r2SCAN+D3(BJ)+SOC gives a neutral Pd interstitial in YPd8Ga4 (space group C2/m) (26-atom cell) a density of electronic states g(E) within roughly 0.4 eV on either side of the Fermi level of 0.361 states/eV per atom. DD-r2SCANH predicts that Mg2Cd2SeTe3 (space group C2) has a theoretical widest band gap in the vicinity of the Fermi level of 2.531 eV and a theoretical E_LUMO − E_HOMO of 2.531 eV. DFT (r2SCAN) gives manganese vanadium oxide (Mn2V3O8) (space group C2/m) a density of electronic states g(E) within roughly 0.4 eV on either side of the Fermi level of 0.296 states/eV per atom, a spin polarization around the Fermi energy of 98.24 % and a maximum spin magnetic moment on a single atom of 4.235 μB. DFT-PBEsol predicts that a substitutional silver impurity at the magnesium site in magnesium gold fluoride (MgAu2F8) (space group P21/c) (substitution level 1/4) has a theoretical widest band gap in the vicinity of the Fermi level of 1.448 eV and a theoretical E_LUMO − E_HOMO of 0.221 eV.